Calculated properties

optB88-vdW gives GaGeSb2 (R-3m) a volume of 25.7 Å³/atom.

RPA@r²SCAN gives hafnium vanadium boride (HfV3B8) (P6/mmm) a ΔEf of -0.77 eV/atom.

r²SCAN+SOC predicts that niobium rhodium tin antimonide (Nb4Rh4Sn3Sb) (P-43m) ((111) in-plane biaxial strain of -1%) has a volume of 19.4 Å³/atom.

DFT-HSE06 gives Al5NP3Sb (Cm) a ΔEf of -0.59 eV/atom.

DFT (LDA) gives palladium platinum hydride (PdPtH6) (R-3) ((10-10) in-plane biaxial strain of +0.8%) a volume of 7.7 Å³/atom.

DFT-HSE06 gives chalcopyrite zinc silicon nitride ((001) in-plane biaxial strain of +0.5%) a calculated energy band gap of 4.56 eV.

DFT (LDA) gives KNaCdS2 (P2/c) a volume of 29.8 Å³/atom.

N12 predicts that ZrGeO4 (Cmmm) has a bulk elastic modulus of 220 GPa. Experiment gives ZrGeO4 (I41/a) a bulk modulus of 238 GPa.

DFT-PBEsol gives CuAl2AsSe2 (I-4m2) (remark: without LO-TO splitting) a maximum zone-center phonon frequency (no LO-TO splitting) of 397 cm-1.

DFT-HSE06 predicts that ordered In0.25Ga0.75P0.5Sb0.5 (Amm2) (remark: without LO-TO splitting) has a maximum zone-center phonon frequency (no LO-TO splitting) of 327 cm-1.

PBEsol+DMFT gives silver cobalt phosphide (AgCoP) (F-43m) (at the lattice parameters of RhCoP) a calculated energy band gap of 0.00 eV.

DFT-r2SCAN gives Ag2HgGeTe4 (I-4) (+1.5% biaxial strain in the (001) plane) a volume of 32.6 Å³/atom.

DFT-PBEsol gives LaLu3S4TeSe (P1) an electron effective mass of 0.41 m0.

DFT-HSE06 predicts that Hg3SSe2 (C2/c) has an electron effective mass of 0.39 m0.

DFT-HSE06 predicts that Sb2SiO5 (Cmc21) (remark: doubtful: it relaxed to a cell whose proportions differ from the given one's by over 8%) has a wavenumber of the lowest-lying optical phonon at the Brillouin zone centre (negative if imaginary) of 47.05 cm-1.

r²SCAN+SOC gives mercury tin bismuth antimonide (HgSnBiSb) (I212121) a ΔEf of 0.04 eV/atom.